DFT results

| formula | system | method | remark | result |
|---|---|---|---|---|
| a free-standing (001) film of 6 cation layers cut from monoclinic (P21/c) Hf0.5Zr0.5O2 | Hf and Zr in alternate planes, with 4 H2O taken up on each face per 27 Å² cell | r2SCAN on r2SCAN+rVV10 geometries | not checked against measurements; some molecules are loosely bound and turn easily; sensitive to the arrangement of H | size of the vacuum-level shift from one face to the other 0.17 eV |
| unsupported (100) thin film of β-phase (C2/m) Ga₂O₃ with a thickness of 6 cation layers | indexing cell 12.2 × 3.0 × 5.8 Å, surface cell 2×1, H₂O coverage per face: 5 per 35 Å² | r2SCAN+rVV10 | not checked against measurements; some molecules are loosely bound and turn easily; sensitive to the arrangement of H | size of the vacuum-level shift from one face to the other 0.06 eV; ΔIP vs. bare film (bulk VBM reference, mean of both surfaces) -1.60 eV |
| free-standing (210) slab of antipolar orthorhombic (Pbca) HfO₂ with 3 cation layers | pristine surface, indexed using lattice parameters 10.0, 5.2 and 5.0 Å | LDA on r2SCAN+rVV10 geometries | not checked against measurements; it may have no barrier to the lower form; only metastable | size of the vacuum-level shift from one face to the other 0.25 eV |
| a free-standing (0001) film of 4 cation layers cut from hexagonal (P-3m1) La2O3 | indexed on a 3.9 × 3.9 × 6.1 Å cell, 2×2 cell, with 3 × (O replaced by NH) on each face per 53 Å² cell | r2SCAN on r2SCAN+rVV10 geometries | not checked against measurements; sensitive to the arrangement of H | size of the vacuum-level shift from one face to the other 0.00 eV |
| freestanding (100)-oriented rutile GeO₂ (P42/mnm) film 6 cation layers thick | (2×2) surface cell of 51 Å², 5 H₂O adsorbed per side | LDA on r2SCAN+rVV10 geometries | not checked against measurements; some molecules are loosely bound and turn easily; sensitive to the arrangement of H | size of the vacuum-level shift from one face to the other 0.01 eV |